Within r2SCAN on r2SCAN+rVV10 geometries, one CO2 molecule in SiO2 (amorphous) (at one cell's bottleneck, in a ring of 8 Si and 8 O atoms, centred 2.31 Å from the nearest atom of the undisturbed glass, closest contact C to O 2.62 Å) (remark: not checked against measurements; a learned potential made the glass) is found to have a permeation barrier (highest point on the lowest-barrier path through the glass, relative to the free gas) of 1.06 eV and an energy barrier for diffusion along the easiest path through the glass (highest point minus lowest-energy site) of 1.18 eV.